| Compound | Space group | Method | Remark | Enthalpy of formation [eV atom⁻¹] | experimental value |
|---|---|---|---|---|---|
| orthorhombic TaRu3RhAl3 | Amm2, No. 38 | PBEsol | - | -0.77 | - |
| ZnTl2 | I4/mcm | PET-OMat-S (machine-learned potential) | - | 0.07 | - |
| Nb5Mo | Cmmm | PET-OMat-S (machine-learned potential) | - | -0.03 | - |
| monoclinic TiS2Br2 | C2/m, No. 12 | r²SCAN+D3(BJ) | - | -1.27 | - |
| DyCoSi | P4/nmm | MS0 | - | -0.63 | - |
| monoclinic MgZn3Si4O12 | C2, No. 5 | r²SCAN+D3(BJ)-ATM | doubtful: it includes the strain energy of another functional's geometry | -2.59 | - |
| orthorhombic Cs4Ag2PAs | Amm2, No. 38 | r²SCAN+D4 | doubtful: it includes the strain energy of another functional's geometry | -0.42 | - |
| monoclinic CsRbGaInO4 | P2/m, No. 10 | r²SCAN | - | -1.65 | - |
| Ba4SrAu2S4O4 | Immm | MACE-MPA-0 (machine-learned potential) | - | -1.63 | - |
| rhombohedral Pb4STe3 | R3m, No. 160 | r²SCAN | - | -0.36 | - |
| monoclinic CsCuAlF6 | C2, No. 5 | HSE06 | - | -2.95 | - |
| cubic ScAu4Al | F-43m, No. 216 | OFR2 | - | -0.23 | - |
| hexagonal HfZr2B6 | P6/mmm, No. 191 | MACE-MPA-0 (machine-learned potential) | - | -1.01 | - |
| rhombohedral MgZn4O5 | R3m, No. 160 | PBEsol | - | -1.72 | - |
| Ag2HfBr6 | P-31m | r²SCAN+D3(BJ) | - | -1.25 | - |
| monoclinic ZrTi2Se3H3I3 | Cm, No. 8 | r²SCAN+rVV10 | doubtful: it includes the strain energy of another functional's geometry | -1.00 | - |
| Ga5N2Sb3 | Imm2 | r²SCAN | - | -0.07 | - |
| cubic Ca6ZrO8 | Fm-3m, No. 225 | r²SCAN | - | -3.33 | - |
| rhombohedral CdInPTe | R3m, No. 160 | PBEsol | - | -0.24 | - |
| hexagonal HfV2N3 | P-6m2, No. 187 | PBEsol | - | -1.31 | - |
| rhombohedral ZrTi2N3 | R32, No. 155 | SCAN+rVV10 | doubtful: it includes the strain energy of another functional's geometry | -1.91 | - |
| cubic calcium disilicide (CaSi2) | P4332, No. 212 | PBEsol | - | -0.38 | CaSi2 (C12, R-3m): formation enthalpy -151 kJ/mol, or -0.522 eV/atom (298 K) |
| cubic PdAu2In | Fm-3m, No. 225 | HSE06 | - | -0.31 | - |
| orthorhombic ZrTa2TiB4 | Pmm2, No. 25 | r²SCAN | - | -0.84 | - |
| triclinic AlPS3Se | P1, No. 1 | MS-PBEl | - | -0.54 | - |
| tetragonal Pd4Cu | I4/mmm, No. 139 | MACE-MPA-0 (machine-learned potential) | - | -0.06 | - |
| tetragonal Ga2AlBN4 | P-42m, No. 111 | SCAN+rVV10 | - | -0.92 | - |
| monoclinic AuSnIn2 | Pm, No. 6 | r²SCAN | - | -0.08 | - |
| tetragonal Hf2AgCu | P4mm, No. 99 | PBEsol | - | -0.14 | - |
| HfPdZnSi2 | I-4m2 | optB88-vdW | - | -0.37 | - |
| trigonal Sn4GeS4Se6 | P3m1, No. 156 | optB88-vdW | - | -0.31 | - |
| ZrSn2S6 | R-3 | LDA | doubtful: it includes the strain energy of another functional's geometry | -0.82 | - |